Computed values

Task: estimate the TM result for the neutral Al vacancy (V_{Al}) (14-fold site) in Mn-Cu-Al compound MnCu3Al4 (space group P4/mmm) (32-atom cell, from the pure elements) (remark: doubtful: it includes the strain energy of another functional's geometry).
Answer: E_f 1.94 eV

Task: estimate the r2SCAN meta-GGA result for the neutral Zn vacancy (V_{Zn}) (next to 8 La, 2 Pt and 4 Zn) in La-Pt-Zn compound La6PtZn5 (space group C2/m) (36-atom cell, from the pure elements).
Answer: E_f 0.92 eV

Q: What does r2SCAN meta-GGA give for a neutral Cd interstitial (Cd_{i}) in Mg2CdZn3O6 (magnesium cadmium zinc oxide) (space group Pm) (24-atom cell, from the pure elements)?
A: The E_f is 3.58 eV.

Task: estimate the DFT (PBEsol) result for neutral Mg on the Ce site (Mg_{Ce}) in Mg-Ce compound MgCe (space group Pm-3m) (32-atom cell, Ce-rich) (remark: doubtful).
Answer: E_f -0.82 eV

Q: What does SevenNet-l3i5 (machine-learned potential) give for the neutral Ti vacancy (V_{Ti}) (site 2 of 2) in Ti4ZnInO2 (titanium zinc indium oxide) (space group P-6m2) (32-atom cell, from the pure elements)?
A: The E_f is 0.74 eV.

Task: estimate the DFT (PBEsol) result for neutral Ga on the Al site (Ga_{Al}) (next to 4 Al and 8 Cu) in Cu-Ga-Al compound Cu7GaAl4 (space group P-1) (24-atom cell, from the pure elements).
Answer: E_f 0.23 eV

Q: What does MACE-MPA-0 (machine-learned potential) give for a neutral Al vacancy (site 1 of 2) in TaAl2 (space group Pnma) (24-atom cell, Ta-rich)?
A: The E_f is 1.73 eV.

Task: estimate the r2SCAN meta-GGA result for a neutral Rh vacancy (5-fold site) in MgLa2Rh3Ge4 (space group P-4m2) (30-atom cell, from the pure elements).
Answer: E_f 1.75 eV